Calculated properties

a-InGaZnO4 (low density, 5.24 g/cc), O atom (bonded to 2 In and 1 Ga at 1.83 to 2.11 Å), defect-free, quenched sample 8 by LAK on r2SCAN geometries (remark: such values missed their lab check; a learned potential made the glass) => quadrupole coupling C_Q of ¹⁷O 4.48 MHz